First-principles data

At the DFT code (PBE) level, Rh3In/Os(0001) at +2% strain, 110 °C, 10000 Pa shows a lowest second-layer exchange energy of 1.26 eV, an activation energy for O + H of 1.16 eV and a log10 of the cleaning time in s of 0.78. According to VASP (RPBE), Pd/Pt(111) at −1.7% strain, 50 °C has a lowest second-layer exchange energy of -0.07 eV, an adsorption energy (ΔE<sub>ads</sub>) for CO of -1.40 eV, an atop M–CO stretch frequency of 442 cm^-1 and a wavenumber of the C–O stretching vibration of CO adsorbed atop of 2068 cm^-1.